Simulation summary

monoclinic LaCeY2N4 [P2/m] was studied in HSE06, where its highest Ce on-site moment magnitude within atom-centered spheres equals 0.85 μB.

Within HSE06, Co3Cr(PO4)4 [Pm] is found to have a highest Co on-site moment magnitude within atom-centered spheres of 3.07 μB, a highest Cr on-site moment magnitude within atom-centered spheres of 2.41 μB and a highest O on-site moment magnitude within atom-centered spheres of 0.15 μB.